First-principles data

RPBE on rescaled PBEsol geometries predicts that a freestanding (110) thin film (t = 1.1 nm) of cubic nickel in Fm-3m (9 atomic layers thick, [001] transport direction, T = 300 K) (remark: not checked against measurements) has a ballistic conductance per width of 19.2 G₀/nm, a ballistic conductance per cross-sectional area of 1.31 ×10¹⁵ S/m², a ratio to the bulk's ballistic conductance per area of 0.745, a ratio to the bulk's conductivity (at the same constant relaxation time) of 0.663 and a share of the ballistic conductance in the majority spin channel of 33 %. r²SCAN predicts that an In atom (bonded to 6 O; 2.90 Å from the defect) at interstitial H (charge +1; as a hydroxyl; nearest metals In at 2.7 Å, In at 2.7 Å, In at 2.9 Å, Zn at 3.1 Å and In at 3.1 Å) in a-InGaZnO (In:Ga:Zn = 10:1:1) (remark: not checked against measurements; a learned potential made the glass; without the cell's charged background, about 0.2 eV higher per unit of positive charge; with the core hole its sign may differ) has an initial-state In 1s binding-energy shift (relative to its element's mean in the defect-free film) of -0.29 eV and an initial-state In 1s binding-energy shift (relative to the same atom without the defect) of 0.19 eV. a collision-limit estimate on r²SCAN-D4//PBE0-D3(BJ) predicts that the gas-phase reaction Y(C5Me5)3 → Y(C5Me5)2 + C5Me5 (remark: not checked against measurements) has a log10 of an upper bound on the high-pressure rate constant in s⁻¹ (200 °C) of 2.0. r²SCAN predicts that Sb diffusion in fcc Rh (bulk) (remark: this method missed its lab check) has a migration barrier of the pair of substitutional Sb and a vacancy on Rh sites of 1.96 eV. r²SCAN+rVV10 gives P42/nmc Hf0.5Zr0.5O2 containing 12.5 cation% La, 6.25 cation% Ti and compensating vacancies on 3.12% of O sites (fully relaxed, single Hf13Zr13La4Ti2O62 SQS) (remark: this method missed its lab check; the tetragonal cell is distorted, and is tetragonal only on average) a mean static permittivity (at fixed strain) of 28.0, a lowest principal static permittivity (at fixed strain) of 25.1, a middle principal static permittivity (at fixed strain) of 27.8 and a highest principal static permittivity (at fixed strain) of 31.0. PBE0-D3(BJ)//ωB97X-D3(BJ) predicts that the gas-phase ligand exchange RhCl3 + GeH4 → RhHCl2 + GeH3Cl (remark: not checked against measurements; a ground state's spin is unsure; a lower saddle may exist) has a transition-state enthalpy at 298 K (relative to the separated reactants, singlet path, step 2 of 2) of -89.0 kJ/mol. HSE gives Pt on As's site in monoclinic As2Se3 in P21/c (on the 4e site with 3 Se neighbours at a mean 2.42 Å) (remark: spin-orbit coupling matters here, and is left out; less sure for a partly filled d or f shell) a transition level above valence band (+1/0) of 0.55 eV, a transition level below conduction band (+1/0) of 1.48 eV, a transition level above valence band (0/-1) of 1.24 eV and a transition level below conduction band (0/-1) of 0.80 eV. DD-PBE0 on HSE06 geometries predicts that the V_Ga–Si_Ga center in zinc blende gallium arsenide (charge 0, spin 1, about C1 symmetry, nucleus: As with 3 Ga at 2.45 to 2.46 Å, with the most spin) (remark: the ground state is unsure) has a quadrupole coupling eQVzz/h of ⁷⁵As of 70.2 MHz and a net spin on the atom (in its Voronoi cell) of 0.461 electrons.